r2SCAN with spin–orbit coupling gives BaAl2Ge2O8 [No. 14] an energy separation of the spin-split valence bands of 0.00 meV, a spin-splitting parameter α of the valence band of 0.00 eV Å, a spin splitting of the conduction band of 0.00 meV and a spin-splitting coefficient αCB of 0.00 eV Å.
r2SCAN with spin–orbit coupling predicts that C18H16N2O2 [No. 2] has an energy separation of the spin-split valence bands of 0.00 meV, a spin-splitting parameter α of the valence band of 0.00 eV Å, a spin splitting of the conduction band of 0.00 meV and a spin-splitting coefficient αCB of 0.00 eV Å.